HSE06-D3(BJ)//r2SCAN+rVV10 predicts that the etch step (*Ge)2(*SiH)GeH + HF(g) → (*Ge)2GeHF + *SiH2 (HF breaking the Ge-Si dimer bond) on 2×1-reconstructed Si₀.₅Ge₀.₅(100) surface, one H per dimer atom (cell area 1.22 nm²) (remark: not checked against measurements; one random arrangement of the alloy) has an adsorption energy before reaction (negative if bound) of -0.14 eV and an energy of reaction, separated reactants to product of -0.35 eV.